DFT results

titanium disilicide (space group No. 63), W(i) center
functional: r2SCAN
remark: not checked against measurements
solution energy (against bulk W): 4.35 eV

tantalum(III) nitride (space group No. 189), In(Ta) center, energetically preferred site among the inequivalent ones
functional: RPBE on r2SCAN geometries
remark: not checked against measurements; may not be converged with the cell's size
solution energy (against bulk In and bulk Ta): 3.96 eV

TiAlN2 (space group No. 141), iodine trapped by the nitrogen vacancy, I, neighbours 3×Al, 3×Ti, 10×N, cost of the vacancy included, I sourced from I2 gas, extracted N returned to the pure element
functional: RPBE on rescaled r2SCAN geometries
remark: not checked against measurements; the small cell strains the trapped impurity, raising its energy
solution energy (without zero-point energy): 11.44 eV
solution energy (with zero-point energy from r2SCAN): 11.48 eV

an extra Ni atom in amorphous SiO2 of ordinary density, built by bond switching, charge +2, Fermi level at mid-gap, mean over cells' lowest sites
functional: PBEsol on r2SCAN geometries
remark: not checked against measurements; the glass is a bond-switching model
solution energy (against bulk Ni): 5.03 eV
solution energy (against a free Ni atom): -0.43 eV

tungsten mononitride (space group No. 221), Bi(W) center
functional: r2SCAN
remark: not checked against measurements
solution energy (against bulk Bi and bulk W): 6.62 eV

dititanium nitride (space group No. 136), phosphorus trapped by the titanium vacancy, P at Ti vacancy, 5 Ti and 1 N neighbours, host N displaced off lattice sites, vacancy formation included, P2 gas and elemental Ti references
functional: r2SCAN
remark: not checked against measurements
solution energy (without zero-point energy): 2.11 eV
solution energy (with zero-point energy): 2.14 eV

an extra Mo atom in amorphous TeO2, charge +5, Fermi level at mid-gap, mean over cells' lowest sites
functional: HSE06 on r2SCAN geometries
remark: not checked against measurements; a learned potential made the glass
solution energy (against a free Mo atom): -6.48 eV

vanadium aluminium carbide (space group No. 194), nitrogen trapped by the carbon vacancy, N neighboring 6 V, incl. C vacancy formation, μ_N from NH3 with H2 as product, μ_C from pure C
functional: RPBE on rescaled r2SCAN geometries
remark: not checked against measurements
solution energy (without zero-point energy): 0.12 eV
solution energy (with zero-point energy from r2SCAN): -0.28 eV

molybdenum monocarbide (space group No. 187), Pd(C) center
functional: RPBE on r2SCAN geometries
remark: not checked against measurements
solution energy (against bulk Pd and diamond): 6.72 eV

Ta4N5 (space group No. 87), Cd(Ta) center, chemical potentials bounded by the elemental phases or spontaneous vacancy formation, competing compounds not considered
functional: PBEsol on r2SCAN geometries
remark: not checked against measurements
solution energy (Ta-rich, Cd from bulk Cd): 5.19 eV
solution energy (N-rich, Cd from bulk Cd): 2.36 eV

zirconium(III) nitride (space group No. 225), In(Zr) center
functional: RPBE on r2SCAN geometries
remark: not checked against measurements
solution energy (against bulk In and bulk Zr): 5.15 eV

niobium disilicide (space group No. 180), Ni(Nb) center
functional: RPBE on r2SCAN geometries
remark: not checked against measurements
solution energy (against bulk Ni and bulk Nb): 2.25 eV